Calculated properties

| compound | symmetry | case | method | remark | result |
|---|---|---|---|---|---|
| PdAgO3 | Cmmm | neutral O vacancy (VO) (3-fold site), 30-atom cell, from the pure elements | PBEsol | - | ΔE_f 1.46 eV |
| (110)-oriented Fe4PtNi surface | Pmmm | 4.2 Å film | HSE06 | doubtful: it includes the strain energy of another functional's geometry | surface energy σ 1.80 J/m2 |
| InGa3Se3S | - | Ga-site Fe (FeGa) (next to 1 In, 1 S and 2 Se) in a sheet, 1 in 12 | MACE-MPA-0 (machine-learned potential) | - | substitutional energy 1.55 eV |
| Ti5MoRu4 | P4/mmm | - | MACE-MPA-0 (machine-learned potential) | - | atomic volume 14.8 Å³ per atom |
| Au12Ag3Ga | P4/mmm | neutral Au vacancy (site 3 of 5), 32-atom cell, from the pure elements | r2SCAN | - | ΔE_f 0.68 eV |
| MgY3Sc3Se8 | R-3m | neutral H interstitial, 30-atom cell, from the pure elements | r2SCAN+D3(BJ)-ATM | - | ΔE_f 0.26 eV |
| (001)-oriented Ta3Zn2N surface | P4_132 | 6.9 Å film | HSE06 | doubtful: the run may have ended in a false, metastable or unconverged electronic or spin state | work function φ 4.06 eV |
| Mo4N3 | Imm2 | - | r2SCAN+D3(BJ) | doubtful: it includes the strain energy of another functional's geometry | formation enthalpy -0.51 eV per atom |